Formula	Space group	Theory	Direct absorption edge (α = 10 μm⁻¹) [eV]	Coefficient of direct absorption for 589 nm light [per μm]	Theoretical maximum power conversion efficiency of a 0.5 μm thick solar cell from direct absorption [%]
cubic Mg2OsH6	Fm-3m, No. 225	r2SCAN shifted to the HSE06 gap	5.54	0.00	0.0
Na6CdCl8	Fm-3m	r2SCAN shifted to the HSE06 gap	6.52	0.00	0.0